DFT results

At the Boltzmann equation in the hybrid HSE06 level, strontium pyroantimonate (space group Imma, orthorhombic) shows a share of the lattice thermal conductivity that is tunnelling between modes at 300 K by the Boltzmann equation in HSE06 of 13.50 %, a ratio of the lattice thermal conductivity in HSE06 at 300 K in the best direction to that in the worst of 1.17, a lattice thermal conductivity in HSE06 at 300 K in the worst direction of 3.50 W/(m K), a mean width of the phonons, as a share of their frequency, in HSE06 at 300 K of 2.3 % and a mean lattice thermal conductivity at 300 K by the Boltzmann equation in HSE06 of 3.81 W/(m K).